Computed values

We ran HISS on oxygen interstitial in a-InGaZnO4 (at a site where it rests at charge 0 as a peroxide ion, with O bonded to Ga at 1.96 Å, Zn at 2.07 Å, In at 2.38 Å, and O bonded to Ga at 2.05 Å, Ga at 2.12 Å, In at 2.38 Å) (remark: a learned potential made the glass; not checked against measurements, and a related check on crystals missed; one site in one model; includes a lasting rearrangement of the glass) and found that its E_c − ε(0/2−) is 1.54 eV and its ε(0/2−) − E_v is 2.01 eV.